DFT results

compound, functional, remark, d(Mo–P) at the transition state for the bond being cleaved [Å], magnitude of the TS imaginary frequency with the slab atoms held fixed [cm^-1], Bader charge on the adsorbate in the transition state (net) [e], zero-point energy contribution to the forward activation barrier [eV]
decomposition of adsorbed Mo(PF2)2(PF3)3 to adsorbed Mo(PF2)2(PF3)2 and adsorbed PF3 on the Mo(110) surface, rev-vdW-DF2, "the barrier may be too low, as DFT didn't follow the whole path", 3.60, 20, -1.85, -0.02
Mo(PF3)5* → Mo(PF3)4* + PF3* on the Si-terminated (10-11) surface of hexagonal MoSi2, rev-vdW-DF2, -, 3.57, 46, -0.18, -0.04